Q: What does HSE06 give for CdPbP<sub>2</sub> (No. 122)?
A: The formation energy from the elements is 0.1 eV per atom.

Task: estimate the r²SCAN+SOC result for SnBr<sub>2</sub> (No. 176) (remark: doubtful: it includes the strain energy of another functional's geometry).
Answer: formation energy from the elements -0.9 eV per atom
As measured, SnBr2 (Pnma) has a formation enthalpy of -61.4 kcal/mol (298 K).

Q: What does SCAN+rVV10 give for CsMo<sub>3</sub>S<sub>3</sub> (No. 176) (remark: doubtful: it includes the strain energy of another functional's geometry)?
A: The formation energy from the elements is -1.0 eV per atom.

Task: estimate the SCAN+rVV10 result for Zr<sub>2</sub>TiPt<sub>4</sub>Si<sub>4</sub> (No. 71).
Answer: formation energy from the elements -1.1 eV per atom